First-principles data

LDA run on GeSi4C5 (R3m) finished: atomic volume = 11 Å^3/atom
PBEsol run on Y2Sc2InN5 (R3m), -2.25% uniaxial strain along [0001] finished: average electron effective mass = 0.34 m_0
LAK run on H3AlSe3 (P212121) (remark: doubtful: it includes the strain energy of another functional's geometry) finished: E_f = -0.3 eV atom⁻¹
PBE run on LiBe2SnGe (P4/nmm) finished: atomic volume = 16 Å^3/atom
PBE run on Li2CdSnGe2 (R3m) finished: electronic DOS in a window of about ±0.2 eV centered on the Fermi energy = 0.184 states/eV per atom
PBEsol run on GaAlPSb (Pmm2) (remark: doubtful: the gap is so narrow that the bands may be inverted) finished: average electron effective mass = 0.15 m_0
vdW-DF2 run on W2MoO9 (Cmmm), +1.5% [010] uniaxial strain, lateral dimensions fixed finished: calculated E_gap = 0.2 eV
PBEsol run on natisite-type Li2TiSiO5 finished: hole eff. mass (directional harmonic avg.) = 1.497 m_0